CaF2-type NiSi2, Ag_Si defect, 1 of 16 replaced by LDA => density of states N(E) averaged over approximately E_F ± 0.4 eV 0.260 states/eV per atom
strontium tin oxide Sr2SnO4 (space group P4_2/ncm), W_Sn defect, 1 of 4 replaced by LDA (remark: doubtful: it includes the strain energy of another functional's geometry) => energy of substitution -0.14 eV